Calculated properties

* orthorhombic Y₆Bi₅Te₇ (Pmm2): r2SCAN+rVV10 formation energy per atom -1.17 eV per atom
* orthorhombic Ni₂SeClO₃F (P2₁2₁2₁), temperature: 300: Boltzmann equation in PET-OMat, on a structure that the potential relaxed and DFT didn't κC/(κP + κC) at room temperature (phonon BTE, ML potential) 23.37 %, fraction of the scattering of heat-carrying phonons arising from four-phonon (4ph) processes at room temperature in a Boltzmann transport calculation with a machine learning interatomic potential (MLIP) 9.8 %, thermal-conductivity-weighted median phonon mean free path at room temperature from the BTE with a machine-learning interatomic potential 13.3 nm, κL along a at room temperature (MLIP, BTE) 2.00 W/m-K, lattice thermal conductivity along the b axis at room temperature from the Boltzmann transport equation with a machine-learning potential 1.69 W/m-K, κph ∥ c (300 K, BTE, ML potential) 1.24 W/m-K